## K3IF8 (I4/mmm)
r2SCAN results
distance to the next valence band: 0.77 eV

## C16H13BrFN3O2S (P-1)
r2SCAN+rVV10 results
distance to the next valence band: 0.01 eV

## Sr8N4S (F-43m)
r2SCAN+rVV10 results
distance to the next valence band: 1.10 eV

## LiMnO4·3H2O (P6_3mc)
r2SCAN+rVV10 results
distance to the next valence band: 0.00 eV

## AlNaFr2H6 (Fm-3m)
r2SCAN results
distance to the next valence band: 0.40 eV

## Be2GeCl6 (C2/c)
r2SCAN results
distance to the next valence band: 0.35 eV

## GaTlSe2 (I4/mcm)
r2SCAN+rVV10 results
distance to the next valence band: 0.72 eV

## Li2RbBN2 (I4/mmm)
r2SCAN results
distance to the next valence band: 0.00 eV

## PbTm2S4 (Pnma)
r2SCAN results
distance to the next valence band: 0.00 eV

## TaYLa2O7 (Cmcm)
r2SCAN results
distance to the next valence band: 0.00 eV

## AuSbS3 (P2_1/c)
r2SCAN+rVV10 results
distance to the next valence band: 0.01 eV

## C16H14O4S2 (P-1)
r2SCAN+rVV10 results
distance to the next valence band: 0.07 eV

## Ga2Si2O7 (C2/m)
r2SCAN results
distance to the next valence band: 0.00 eV

## AuLiP2 (Cc)
r2SCAN results
distance to the next valence band: 0.37 eV

## CsScH2As2O8 (P21/c)
r2SCAN results
distance to the next valence band: 0.00 eV

## CaSiO3 (C2/c)
r2SCAN results
distance to the next valence band: 0.12 eV

## Nb2Li8O9 (P-1)
r2SCAN results
distance to the next valence band: 0.00 eV

## Sn4Zn3BaO12 (Im-3)
r2SCAN results
distance to the next valence band: 0.00 eV

## Al2Sr2GeO7 (P2_1)
r2SCAN results
distance to the next valence band: 0.00 eV

## IrNa2H5 (Pnma)
r2SCAN results
distance to the next valence band: 0.00 eV

## perovskite ZrCaS3 (Pnma)
r2SCAN results
distance to the next valence band: 0.05 eV

## Al2S3 (Cc)
r2SCAN results
distance to the next valence band: 0.73 eV

## BiGa2O2(AsO4) (C2/c)
r2SCAN results
distance to the next valence band: 0.11 eV

## Lu2ZnO4 (C2/m)
r2SCAN results
distance to the next valence band: 0.06 eV

## CdRb2Br4 (P2_1/m)
r2SCAN+rVV10 results
distance to the next valence band: 0.00 eV

## C6N4S2Cl2 (P2_1/c)
r2SCAN+rVV10 results
distance to the next valence band: 0.00 eV

## AgPdIO6 (P-31c)
r2SCAN results
distance to the next valence band: 0.00 eV

## RbCs3F4 (I4/mmm)
r2SCAN results
distance to the next valence band: 0.00 eV

## KCs3F4 (Cmmm)
r2SCAN results
distance to the next valence band: 0.00 eV

## RbCaCO3F (P-6m2)
r2SCAN results
distance to the next valence band: 1.20 eV

## CsK2TeCl (Cmcm)
r2SCAN+rVV10 results
distance to the next valence band: 0.00 eV

## GaSnBr3 (R3c)
r2SCAN+rVV10 results
distance to the next valence band: 0.04 eV